DFT results

rhombohedral YZn$_2$SbO$_6$ (#146) was studied in HSE06 (remark: doubtful: it includes the strain energy of another functional's geometry), where its formation energy equals -2.09 eV per atom.
orthorhombic RuCo$_3$Ni (#44) was studied in MACE-MPA-0 (machine-learned potential), where its Debye temperature from elastic wave velocities equals 507.3 K.
monoclinic PbGe$_3$O$_8$ (#12) (under uniaxial strain of -1.6% in the [010] direction) was studied in r²SCAN, where its longest Pb bond length in the first coordination shell equals 2.151 Å and its average transverse strain equals 0.604 %.
tetragonal Mn$_5$Ga$_2$Ge (#119) (biaxially strained by +2% in the (001) plane) was studied in PBEsol (remark: not the ground state; doubtful), where its magnetic moment equals 0.00 μB/atom.
Within evGW0@r²SCAN, tetragonal BaWO$_4$ (under uniaxial strain of -3.6% in the [001] direction) is found to have a theoretical direct gap E$_g$,dir of 7.543 eV.
rhombohedral YOCl was studied in LDA, where its hole eff. mass (directional harmonic avg.) equals 1.532 m0.
Within r²SCAN, cubic Mn$_2$CoAl (#216) (biaxially strained by -0.75% in the (110) plane) is found to have a volume of 12.8 Å^3/atom.
Within r²SCAN+D3(BJ), triclinic C$_4$H$_{12}$F$_4$O$_2$Se$_2$Sn$_2$ (#2) (under 4 GPa pressure) (remark: doubtful: two programs disagree under rVV10) is found to have a shortest center-to-vertex distance in the F coordination polyhedron of 2.042 Å.
Within WC, CaCu4As2 (R-3m) (+2.4% shear strain between [11-20] and [1-100]) is found to have a density of electronic states g(E) within roughly 0.2 eV on either side of the Fermi level of 0.220 states/eV per atom.
trigonal In$_2$Ga$_3$Al$_3$As$_8$ (#156) (P3m1 ordering, 20% unlike pairs) was studied in PBEsol, where its volume equals 24.1 Å^3/atom.
Within PBEsol, tetragonal MnNiZn$_4$Cd$_2$ (#123) is found to have a density of electronic states g(E) within roughly 0.2 eV on either side of the Fermi level of 0.396 states/eV per atom, a degree of spin polarisation around E$_F$ of -13.89 % and a largest single-site spin moment (m$_{max}$) of 3.183 Bohr magnetons.
Within TM, LiNbPt2 (P4/mmm) is found to have a volume of 14.1 Å^3/atom.
Within GFN1-xTB (tight binding), monoclinic Ga$_2$Al$_3$BAs$_6$ (#8) (biaxially strained by +2.4% in the (010) plane) is found to have a volume of 21.5 Å^3/atom.
cubic CrTl (#227) was studied in r²SCAN+rVV10, where its magnetic moment equals 0.00 μB/atom.
monoclinic Rb$_2$CaMgSb$_2$ (#11) was studied in PBEsol, where its volume equals 36.4 Å^3/atom.
Within OFR2, tetragonal Rb$_2$MoOCl$_5$ (#107) (biaxially strained by +2% in the (110) plane) is found to have a largest single-site spin moment (m$_{max}$) of 0.831 Bohr magnetons.